formula, symmetry, case, functional, remark, result, experiment
brookite titanium(IV) oxide, -, "(001) biaxial strain, ε = -0.75%", r2SCAN meta-GGA, -, "hole mass (harmonic mean over directions) 1.475 m_e; energy relative to the unstrained cell 1.463 meV/atom; mean in-plane stress, positive in tension -2.518 GPa", "unstrained TiO2 (anatase, I41/amd): hole mass = 0.8 m_e"
PbCr2O5, P21/m, -, r2SCAN meta-GGA, not the ground state, bulk modulus 72 GPa, -
Y2Zr2O7, C2/m, -, HSE06 hybrid DFT, -, energy of formation -3.66 eV per atom, Y2Zr2O7 (Fm-3m): formation enthalpy = -985.18 kcal/mol (298 K)
UCoGa5, P4/mmm, "(001) biaxial strain, ε = +0.5%", DFT-LDA, -, "density of states within about 0.2 eV of the Fermi level 0.615 states/eV per atom; energy relative to the unstrained cell 0.561 meV/atom; mean in-plane stress, positive in tension 1.181 GPa", -
monoclinic copper germanium sulphide, -, "(100) biaxial strain, ε = -3%", SevenNet-0 (machine-learned potential), -, volume 18.2 Å³ per atom, -
MgLi2SiSe4, I-42m, -, HSE06 hybrid DFT, -, volume 23.4 Å³ per atom, -
BaSrRu2O6, P63/mmc, under 6 GPa pressure, DFT (PBEsol), -, density of states within about 0.4 eV of the Fermi level 0.573 states/eV per atom, -
Cu2Cd2PSb, R3m, -, PET-OMat-S (machine-learned potential), -, volume 21.6 Å³ per atom, -
Mn5Fe2Co3, P4/mmm, "(100) biaxial strain, ε = -2%", MEAM (force field), -, volume 11.6 Å³ per atom, -
TiCu2Al, Fm-3m, "(111) biaxial strain, ε = -1.2%", DFT-LDA, -, density of states within about 0.2 eV of the Fermi level 0.428 states/eV per atom; mean Fermi velocity 4.900 10⁵ m/s, -
Zr2Cu3Ga, Fmmm, -, DFT (PBEsol), -, volume 15.3 Å³ per atom, -
MoS3 (molybdenum(VI) sulfide), P63, -, DFT-LDA, -, hole mass (harmonic mean over directions) 2.932 m_e, -